First-principles data

| Formula | Space group | Case | Theory | Remark | Average electron effective mass [m_e] |
|---|---|---|---|---|---|
| tetragonal CHN | - | - | r2SCAN+rVV10 | - | 0.99 |
| tetragonal calcium titanium trioxide | - | uniaxial strain ∥ [110]: -0.75% | SOGGA11 | doubtful | 0.85 |
| orthorhombic diantimony tritelluride | Fmm2 | - | TASK | doubtful | 0.14 |
| tetragonal F₄O₂Rb₂Te | I4/m | - | mBJ | - | 2.36 |
| GeNiTi half-Heusler | - | uniaxial strain ∥ [111]: +0.8% | SCAN | - | 0.86 |
| antifluorite magnesium methanide | - | biaxially strained by -1.5% in the (001) plane | optB88-vdW | - | 0.26 |
| monoclinic HfO₈Ti₂Zr | Pm | - | MS2 | - | 1.37 |
| monoclinic O₉Si₄Sn | C2 | - | r2SCAN+rVV10 | doubtful | 1.41 |